HSE06 hybrid DFT gives Ru$_{3}$Zn (P4/mmm, No. 123) a formation energy per atom of 0.13 eV per atom. r2SCAN meta-GGA gives CsRbInBr$_{5}$ (Pmmm, No. 47) a formation energy per atom of -1.67 eV per atom. PBEsol+D3(BJ) predicts that LiBeAs (P6$_{3}$mc, No. 186) has a formation energy per atom of -0.50 eV per atom. HSE06 hybrid DFT gives BaZnGa2Al (I-4m2) (remark: doubtful: it includes the strain energy of another functional's geometry) a formation energy per atom of -0.41 eV per atom. TPSS predicts that Ba$_{2}$MgCu (R3m, No. 160) (remark: doubtful: it includes the strain energy of another functional's geometry) has a formation energy per atom of 0.05 eV per atom. DFT-LDA predicts that Lu5TlWO12 (P1) (remark: doubtful: it includes the strain energy of another functional's geometry) has a formation energy per atom of -3.30 eV per atom. optB88-vdW gives cadmium cyanamide (CdCN$_{2}$) (I$\bar{4}$2d, No. 122) a formation energy per atom of 0.05 eV per atom. GGA-PBEsol gives CdGa2Se4 (P-42m) a formation energy per atom of -0.57 eV per atom. DFT-LDA predicts that MgCu$_{2}$SnSe$_{4}$ (P$\bar{4}$2m, No. 111) has a formation energy per atom of -0.49 eV per atom. DFT-LDA gives Pb$_{2}$Sn$_{2}$Se$_{3}$Te (Cm, No. 8) (remark: doubtful: it includes the strain energy of another functional's geometry) a formation energy per atom of -0.40 eV per atom. r2SCAN meta-GGA predicts that Mg$_{3}$HgTe$_{4}$ (Pm, No. 6) has a formation energy per atom of -0.84 eV per atom. GGA-PBEsol gives Mg$_{2}$SSe (I$\bar{4}$2d, No. 122) a formation energy per atom of -1.31 eV per atom.